Computed values

| formula | symmetry | system | measured | functional | remark | result |
|---|---|---|---|---|---|---|
| Y2LuAlO | P4/mmm | at 15 GPa | - | HSE06 | - | volume 18.0 Å³/atom |
| Ru2NiAl3 | P-3m1 | at 2.5 GPa | - | HSE12s | - | volume 12.4 Å³/atom |
| Rb$_{3}$TlCl$_{4}$ | No. 139 | - | - | HSE06+BSE | - | binding energy of the lowest direct exciton 1.060 eV; energy of the lowest bright exciton 3.724 eV; refractive index at 589 nm with excitons 1.910 |
| CaZn$_{2}$Ga$_{3}$ | No. 191 | - | - | r2SCAN | - | density of states within about 0.2 eV of the Fermi level 0.343 states/eV per atom; Drude plasma energy (mean over directions) 7.542 eV; Drude plasma energy (in the basal plane) 7.521 eV; Drude plasma energy (along c) 7.583 eV; resistivity times mean free path, ρλ (mean over directions) 10.09 10⁻¹⁶ Ω m²; resistivity times mean free path, ρλ (in the basal plane) 10.21 10⁻¹⁶ Ω m² |
| TaNbSiC$_{3}$ | No. 156 | - | - | HISS | - | theoretical band gap 0.00 eV |
| Zn$_{3}$Pb$_{3}$Se$_{5}$Te | No. 156 | - | - | GW (G0W0@r2SCAN) | - | theoretical smallest direct gap 1.613 eV |
| Ti4VIr3 | I4/mmm | - | - | OFR2 | doubtful: it includes the strain energy of another functional's geometry | formation energy -0.79 eV/atom |
| Ca$_{2}$Pt$_{3}$Zn | No. 166 | - | - | HSE12s | - | theoretical band gap 0.00 eV |
| HfZr$_{3}$CN$_{2}$ | No. 44 | - | - | MACE-MPA-0 (machine-learned potential) | - | formation energy -1.34 eV/atom |
| K$_{2}$CdO$_{2}$ | No. 139 | - | - | PBEsol | - | bulk modulus 32 GPa |
| DyIrSi$_{3}$ | No. 107 | - | ordered moment = 8.7 μB (for Dy, average moment, incommensurate modulated structure, 161Dy Mossbauer) | r2SCAN | - | density of states within about 0.2 eV of the Fermi level 0.606 states/eV per atom; spin polarisation near the Fermi level -60.67 %; largest spin moment on one atom 4.622 μB |
| NaLiSe | No. 129 | - | - | PET-OMAD-S (machine-learned potential) | - | shear modulus (Hill average) 20.66 GPa; Young's modulus (Hill average) 50.82 GPa; elastic constant C11 65.71 GPa; elastic constant C12 8.85 GPa; elastic constant C13 19.92 GPa; elastic constant C33 53.64 GPa |
| La$_{2}$AlGa | No. 38 | - | - | PBEsol | - | density of states within about 0.2 eV of the Fermi level 1.008 states/eV per atom; mean Fermi velocity 2.281 10⁵ m/s |
| Ru5Ni | P-6m2 | at 20 GPa | - | WC | - | density of states within about 0.2 eV of the Fermi level 0.896 states/eV per atom |
| Sr$_{2}$Ag$_{2}$Se$_{3}$ | No. 12 | - | - | LDA | doubtful: it includes the strain energy of another functional's geometry | formation energy -1.17 eV/atom |
| FePt2Ni | P4/mmm | +1% biaxial strain in the (001) plane, other dimensions held | - | HSE03 | - | theoretical band gap 0.00 eV |
| CuAu$_{2}$SbSe$_{4}$ | No. 82 | - | - | PET-OMat-S (machine-learned potential) | - | formation energy -0.06 eV/atom |
| Co$_{3}$Si | No. 194 | uniaxial strain ε = +1.2% along [0001] | - | rVV10 | - | volume 10.7 Å³/atom |
| BaLuAgSe$_{3}$ | No. 63 | - | - | PBEsol | - | formation energy -1.52 eV/atom |
| YMo5 | P4/mmm | - | - | PBEsol | - | volume 16.9 Å³/atom |
| IrPt$_{2}$ | No. 12 | - | - | PBEsol | - | lattice constant a 4.757 Å; lattice constant b 8.240 Å; lattice constant c 2.761 Å; density 21.93 g/cm³; mean distance to the nearest neighbour 2.725 Å; mean distance from Ir to its 12 nearest neighbours 2.747 Å |
| Au2AgIn | I4/mmm | - | - | rMS-RPBEl | doubtful: it includes the strain energy of another functional's geometry | formation energy -0.15 eV/atom |
| InGaAl₄N₂As₄ | Cm | - | - | PET-OMat-S (machine-learned potential) | - | volume 20.0 Å³/atom |
| CrTi$_{2}$SiC$_{4}$ | No. 156 | - | - | HSE06 | - | formation energy -0.01 eV/atom |